Computed values

## hydrogenated amorphous silicon carbide (SiC:H) with 42% H (modelled as Si40C44H60), reaction Si-Si + NH3 → Si-NH2 + H-Si of one molecule with one Si-Si bond, at one 2.39 Å bond picked for a low product, with the attacked Si bonded to 1 H, 2 C and 1 Si, and the leaving Si to 2 C and 2 Si at angles of 95°, 115° and 130° to the bond
PBE0-D3(BJ) on r2SCAN+rVV10 geometries results
remark: not checked against measurements; the glass is a bond-switching model; other bonds change too
initial-state energy (molecule next to the bond) referenced to the free gas and the bare glass: -0.13 eV

## amorphous SiCN:H with a hydrogen content of 39 at.% (simulation cell Si36N22C28H54), reaction Si-N + HF → Si-F + H-N of one molecule with one Si-N bond, one typical 1.73 Å Si–N bond, bonded neighbours: 1 H and 3 N for the target Si, 3 Si for the outgoing N, whose back-bonds lie at 100° and 131° to the bond
PBE0-D3(BJ) on r2SCAN+rVV10 geometries results
remark: not checked against measurements; the glass is a bond-switching model
initial-state energy (molecule next to the bond) referenced to the free gas and the bare glass: -0.51 eV

## Si27C18O45H54 supercell representing low-k OSG (SiCOH) with 2 terminal methyls per 3 Si, reaction Si-O + NH3 → Si-NH2 + H-O of one molecule with one Si-O bond, attack at the Si of one SiO4 unit, 1.61 Å bond taken as typical, leaving O shared by 2 Si with a bridging angle of 139°
r2SCAN+rVV10 results
remark: not checked against measurements; the glass is a bond-switching model
initial-state energy (molecule next to the bond) referenced to the free gas and the bare glass: -0.25 eV

## amorphous SiOCN with 11 at.% H (Si40O40N18C10H14 model), reaction Si-N + HCl → Si-Cl + H-N of one molecule with one Si-N bond, for one 1.72 Å bond between the attacked Si (bound to 1 O, 3 N) and the leaving N (bound to 1 H, 2 Si, at 116° and 116° to the bond), selected for a low-energy transition state
PBE0-D3(BJ) on r2SCAN+rVV10 geometries results
remark: not checked against measurements; the glass is a bond-switching model
initial-state energy (molecule next to the bond) referenced to the free gas and the bare glass: -0.56 eV

## glassy CaMgSi2O6, reaction Ca-O + H2O → Ca-OH + H-O of one molecule with one Ca-O bond, at one 2.24 Å bond picked for a low transition state, with the attacked Ca bonded to 5 O, and the leaving O to 1 Si, 1 Mg and 1 Ca at angles of 99° and 107° to the bond
rev-vdW-DF2 on r2SCAN+rVV10 geometries results
remark: not checked against measurements; a learned potential made the glass; other bonds change too; the search is unsure in glasses with a metal
initial-state energy (molecule next to the bond) referenced to the free gas and the bare glass: -0.58 eV

## borophosphosilicate glass with three B and two P to 14 Si (modelled as Si28B6P4O75), reaction B-O + HF → B-F + H-O of one molecule with one B-O bond, at one 1.35 Å bond picked for a low product, with the attacked B bonded to 3 O, and the leaving O to 1 B and 1 Si at an angle of 134° to the bond
r2SCAN+rVV10 results
remark: not checked against measurements; the glass is a bond-switching model
initial-state energy (molecule next to the bond) referenced to the free gas and the bare glass: -0.50 eV

## glassy In2O3, reaction In-O + H2O → In-OH + H-O of one molecule with one In-O bond, attack at the In of one InO6 unit, on a typical 2.23 Å bond whose leaving O is shared by 4 In at 101°, 103° and 114° to it
rev-vdW-DF2 on r2SCAN+rVV10 geometries results
remark: not checked against measurements; a learned potential made the glass; other bonds change too; the search is unsure in glasses with a metal; includes a lasting rearrangement of the glass
initial-state energy (molecule next to the bond) referenced to the free gas and the bare glass: 0.52 eV

## hydrogenated amorphous silicon, with 10% H (modelled as H12Si108), reaction Si-H + H2 → Si-H + H2 of one molecule with one Si-H bond, at one 1.5 Å bond picked as typical, with the attacked Si bonded to H at 1.50, Si at 2.33, Si at 2.35 and Si at 2.48 Å, and the leaving H to 1 Si
PBE0-D3(BJ) on r2SCAN+rVV10 geometries results
remark: not checked against measurements; a learned potential made the glass; some cells of the glass have a lower form
initial-state energy (molecule next to the bond) referenced to the free gas and the bare glass: 0.04 eV

## low-k organosilicate glass (SiCOH) with a 1:3 CH3:Si ratio (Si30C10O55H30 supercell), reaction Si-CH3 + HF → Si-F + CH4 of one molecule with one Si-CH3 bond, single site chosen for a low-energy transition state: bond length 1.84 Å, Si under attack with 3 O and 1 C neighbors, departing C with 3 H and 1 Si neighbors and angles to the bond of 110°, 111° and 112°
r2SCAN on r2SCAN+rVV10 geometries results
remark: not checked against measurements; the glass is a bond-switching model
initial-state energy (molecule next to the bond) referenced to the free gas and the bare glass: -0.32 eV

## glassy HfAl2O5, reaction Al-O + H2O → Al-OH + H-O of one molecule with one Al-O bond, reaction at Al in 4-fold O coordination, cleaving a representative 1.77 Å bond to O that is linked to 2 Al and 1 Hf at 113° and 142° to the cleaved bond
PBE0-D3(BJ) on r2SCAN+rVV10 geometries results
remark: not checked against measurements; a learned potential made the glass; other bonds change too; the search is unsure in glasses with a metal
initial-state energy (molecule next to the bond) referenced to the free gas and the bare glass: 0.45 eV

## glassy SrTiO3, reaction Ti-O + H2O → Ti-OH + H-O of one molecule with one Ti-O bond, one scissile bond of 1.96 Å chosen for a low-energy product, 5 O around the attacked Ti, 2 Ti and 1 Sr around the leaving O at 103° and 121° to the scissile bond
r2SCAN on r2SCAN+rVV10 geometries results
remark: not checked against measurements; a learned potential made the glass; other bonds change too; the search is unsure in glasses with a metal
initial-state energy (molecule next to the bond) referenced to the free gas and the bare glass: 0.22 eV

## amorphous SiCN:H with a hydrogen content of 21 at.% (simulation cell Si46N32C26H28), reaction Si-C + NH3 → Si-NH2 + H-C of one molecule with one Si-C bond, representative scissile bond of 1.9 Å, attacked Si center bearing 2 N and 2 C, departing C bearing 2 H and 2 Si, angled 107°, 110° and 112° from that bond
r2SCAN+rVV10 results
remark: not checked against measurements; the glass is a bond-switching model; other bonds change too; this glass's gap and easiest reactions may be those of defects
initial-state energy (molecule next to the bond) referenced to the free gas and the bare glass: 1.75 eV

## glassy La2Si2O7, reaction Si-O + H2O → Si-OH + H-O of one molecule with one Si-O bond, reaction at Si in 4-fold O coordination, cleaving a representative 1.59 Å bond to O that is linked to 1 Si and 2 La at 95° and 119° to the cleaved bond
rev-vdW-DF2 on r2SCAN+rVV10 geometries results
remark: not checked against measurements; a learned potential made the glass; other bonds change too; the search is unsure in glasses with a metal
initial-state energy (molecule next to the bond) referenced to the free gas and the bare glass: 0.21 eV

## glassy Al2O3, reaction Al-O + HBr → Al-Br + H-O of one molecule with one Al-O bond, bond selected as typical, Al–O distance 1.74 Å, first shell of 4 O for the attacked Al and 3 Al for the leaving O, Al–O–Al angles involving the bond 114°, 116°
PBE0-D3(BJ) on r2SCAN+rVV10 geometries results
remark: not checked against measurements; a learned potential made the glass; other bonds change too; the search is unsure in glasses with a metal
initial-state energy (molecule next to the bond) referenced to the free gas and the bare glass: 1.42 eV

## organosilica glass (SiCOH) with equimolar CH3 and Si (model composition Si22C22O33H66), reaction Si-O + NH3 → Si-NH2 + H-O of one molecule with one Si-O bond, site selected as typical, Si–O distance 1.63 Å, first shell of 3 O and 1 C for the attacked Si and 2 Si for the leaving O, Si–O–Si = 133°
r2SCAN+rVV10 results
remark: not checked against measurements; the glass is a bond-switching model
initial-state energy (molecule next to the bond) referenced to the free gas and the bare glass: -0.15 eV

## amorphous Na2Si2O5, reaction Si-O + H2O → Si-OH + H-O of one molecule with one Si-O bond, at one 1.58 Å bond picked as typical, with the attacked Si bonded to 4 O, and the leaving O to 1 Si and 3 Na at angles of 92°, 108° and 132° to the bond
r2SCAN+rVV10 results
remark: not checked against measurements; a learned potential made the glass; other bonds change too; the search is unsure in glasses with a metal
initial-state energy (molecule next to the bond) referenced to the free gas and the bare glass: 0.10 eV

## Si32C16O48H32 model of organosilicate glass (SiCOH) in which one bridge in four is CH2, reaction Si-O + HBr → Si-Br + H-O of one molecule with one Si-O bond, attack at the Si of one SiO4 unit, 1.6 Å bond taken as typical, leaving O shared by 2 Si with a bridging angle of 158°
rev-vdW-DF2 on r2SCAN+rVV10 geometries results
remark: not checked against measurements; the glass is a bond-switching model
initial-state energy (molecule next to the bond) referenced to the free gas and the bare glass: -0.36 eV

## glassy Al2SiO5, reaction Al-O + H2O → Al-OH + H-O of one molecule with one Al-O bond, single site chosen for a low-energy TS and product: bond length 1.7 Å, Al under attack bound to 4 O, departing O bound to 2 Al with a bond angle of 126°
r2SCAN on r2SCAN+rVV10 geometries results
remark: not checked against measurements; a learned potential made the glass; other bonds change too; the search is unsure in glasses with a metal
initial-state energy (molecule next to the bond) referenced to the free gas and the bare glass: -1.00 eV

## a-SiO_x with x = 1.75 (simulation cell: Si40O70), reaction Si-O + HF → Si-F + H-O of one molecule with one Si-O bond, at a typical bond of length 1.63 Å, where the Si under attack has 3 O and 1 Si neighbors and the departing O has 2 Si, at 147° to the bond
r2SCAN+rVV10 results
remark: not checked against measurements; the glass is a bond-switching model
initial-state energy (molecule next to the bond) referenced to the free gas and the bare glass: -0.42 eV

## amorphous InGaZnO4, reaction In-O + H2O → In-OH + H-O of one molecule with one In-O bond, at one 2.12 Å bond picked for a low transition state, with the attacked In bonded to 6 O, and the leaving O to 1 Zn and 2 In at angles of 116° and 138° to the bond
r2SCAN on r2SCAN+rVV10 geometries results
remark: not checked against measurements; a learned potential made the glass; other bonds change too; the search is unsure in glasses with a metal
initial-state energy (molecule next to the bond) referenced to the free gas and the bare glass: -0.03 eV

## silicon-rich hydrogenated amorphous silicon nitride (SiN:H) with 13% H (modelled as Si52N56H16), reaction Si-Si + HF → Si-F + H-Si of one molecule with one Si-Si bond, at one 2.56 Å bond picked for a low transition state, with the attacked Si bonded to 1 H, 2 N and 1 Si, and the leaving Si to 1 N and 3 Si at angles of 89°, 118° and 126° to the bond
r2SCAN+rVV10 results
remark: not checked against measurements; the glass is a bond-switching model
initial-state energy (molecule next to the bond) referenced to the free gas and the bare glass: -0.73 eV

## hydrogenated amorphous carbon (a-C:H) with 36% H (modelled as C96H54), reaction C=C + HF → C(F)-CH of one molecule with one C=C bond, at one 1.35 Å bond picked for a low transition state, with the attacked C bonded to 3 C, and the double bond's other C to 3 C at angles of 109° and 115° to the bond
r2SCAN on r2SCAN+rVV10 geometries results
remark: not checked against measurements; the glass is a bond-switching model
initial-state energy (molecule next to the bond) referenced to the free gas and the bare glass: -0.28 eV

## glassy GeO2, reaction Ge-O + H2O → Ge-OH + H-O of one molecule with one Ge-O bond, one site chosen for a low-lying TS, d(Ge–O) = 1.75 Å, ∠Ge–O–Ge = 126°, 4 O on the attacked Ge, 2 Ge on the leaving O
rev-vdW-DF2 on r2SCAN+rVV10 geometries results
remark: not checked against measurements; a learned potential made the glass
initial-state energy (molecule next to the bond) referenced to the free gas and the bare glass: -0.59 eV

## amorphous SiO2, reaction Si-O + NH3 → Si-NH2 + H-O of one molecule with one Si-O bond, at one 1.63 Å bond picked as typical, with the attacked Si bonded to 4 O, and the leaving O to 2 Si at an angle of 126° to the bond
PBE0-D3(BJ) on r2SCAN+rVV10 geometries results
remark: not checked against measurements; a learned potential made the glass; other bonds change too
initial-state energy (molecule next to the bond) referenced to the free gas and the bare glass: -0.35 eV